{"formula": "IrRu", "sg": "C2/m, monoclinic", "xc": "DFT (PBEsol)", "DOS near EF (about ±0.4 eV) [states/eV per atom]": 0.925, "Drude ħω_p (rms average over x, y and z) [eV]": 8.023, "direction-averaged resistivity scaling figure of merit (ρ0λ) [10⁻¹⁶ Ω m²]": 4.968, "ΔE_mix vs. P63/mmc Ru and P63/mmc Ir [meV per atom]": -79.78}
{"formula": "L11 PtCu", "case": "Ag replacing Cu (AgCu), 25% Ag", "xc": "LAK", "DOS near EF (about ±0.4 eV) [states/eV per atom]": 0.441}
{"formula": "WMo3", "sg": "Immm, orthorhombic", "xc": "DFT (PBEsol)", "DOS near EF (about ±0.4 eV) [states/eV per atom]": 0.594}
{"formula": "TaMoSe3Te", "sg": "P3m1, trigonal", "case": "P replacing Te (PTe), 1 in 4", "xc": "rev-vdW-DF2", "DOS near EF (about ±0.4 eV) [states/eV per atom]": 0.447}
{"formula": "W4Mo", "sg": "C2/m, monoclinic", "case": "Mn replacing W (MnW) (next to 8 W), 1 in 28", "xc": "DFT (PBEsol)", "DOS near EF (about ±0.4 eV) [states/eV per atom]": 0.564, "spin polarization near EF [%]": 8.69, "net μ_spin per cell [μ_B]": 1.761, "maximum atom-resolved spin moment [μ_B]": 1.865}
{"formula": "C15 ZrV2", "case": "neutral H in an interstitial position (H_i), 24-atom cell", "xc": "DFT-LDA", "remark": "doubtful", "DOS near EF (about ±0.4 eV) [states/eV per atom]": 1.627}
{"formula": "HfTiN2", "sg": "P4/mmm, tetragonal", "xc": "DFT (PBE)", "DOS near EF (about ±0.4 eV) [states/eV per atom]": 0.402}
{"formula": "fluorite-type nickel disilicide", "case": "Sn replacing Si (SnSi), 1 in 16", "xc": "DFT (PBEsol)", "DOS near EF (about ±0.4 eV) [states/eV per atom]": 0.303}
{"formula": "Ti3Ta3Al2C4", "sg": "P-3m1", "case": "Nb substituting for Ta (6-fold site), 1 in 12", "xc": "r2SCAN meta-GGA", "DOS near EF (about ±0.4 eV) [states/eV per atom]": 0.297}
{"formula": "BaPd2As2", "sg": "P4/mmm, tetragonal", "case": "Sb replacing As (SbAs), 25% Sb", "xc": "DFT (PBEsol)", "DOS near EF (about ±0.4 eV) [states/eV per atom]": 0.500}
{"formula": "B11 TiAg", "sg": "P4/nmm", "case": "Au substituting for Ag, 1 in 16", "xc": "DFT (PBEsol)", "DOS near EF (about ±0.4 eV) [states/eV per atom]": 0.558}
{"formula": "NbS2", "case": "sheet", "xc": "DFT (PBEsol)", "DOS near EF (about ±0.4 eV) [states/eV per atom]": 0.678}
{"formula": "ZrWN2", "sg": "P-6, hexagonal", "xc": "r2SCAN meta-GGA", "DOS near EF (about ±0.4 eV) [states/eV per atom]": 0.153}
{"formula": "CuAlSnO4", "sg": "Imma, orthorhombic", "case": "neutral native Cu interstitial (Cu_i), 28-atom cell", "xc": "DFT (PBE)", "remark": "doubtful", "DOS near EF (about ±0.4 eV) [states/eV per atom]": 0.207, "spin polarization near EF [%]": -47.27}
{"formula": "HfSiO", "sg": "P4/nmm", "xc": "DFT (PBEsol)", "DOS near EF (about ±0.4 eV) [states/eV per atom]": 0.191}
{"formula": "HfZrTiN3", "sg": "Imm2", "xc": "AM05", "DOS near EF (about ±0.4 eV) [states/eV per atom]": 0.378}
{"formula": "hexagonal Ag2O", "sg": "P-3m1", "xc": "BLYP", "DOS near EF (about ±0.4 eV) [states/eV per atom]": 0.607}
{"formula": "Ti2CN", "sg": "Pmmm", "case": "Zr substituting for Ti (next to 6 N), 16.7% Zr", "xc": "rSCAN", "DOS near EF (about ±0.4 eV) [states/eV per atom]": 0.289}
{"formula": "Hf3Nb2C5", "sg": "C2/m, monoclinic", "case": "S replacing C (SC) (site 3 of 3), 1 in 15", "xc": "rev-vdW-DF2", "DOS near EF (about ±0.4 eV) [states/eV per atom]": 0.270}
{"formula": "tetragonal yttrium dicarbide", "case": "Sc replacing Y (ScY), 1 in 8", "xc": "r2SCAN meta-GGA", "DOS near EF (about ±0.4 eV) [states/eV per atom]": 0.260}
{"formula": "Si2CGe", "sg": "P3m1, trigonal", "xc": "DFT (PBE)", "DOS near EF (about ±0.4 eV) [states/eV per atom]": 0.194}
{"formula": "Ti3Hf2C2N3", "sg": "R3m", "xc": "LAK", "DOS near EF (about ±0.4 eV) [states/eV per atom]": 0.283}
{"formula": "Ta5MoC6", "sg": "C2/m, monoclinic", "xc": "DFT (PBEsol)", "DOS near EF (about ±0.4 eV) [states/eV per atom]": 0.346}
{"formula": "L12 LaSn3", "sg": "Pm-3m", "xc": "WC", "remark": "doubtful: the average over energy may be far from the value at the Fermi level itself, and can even change the other way", "DOS near EF (about ±0.4 eV) [states/eV per atom]": 0.586}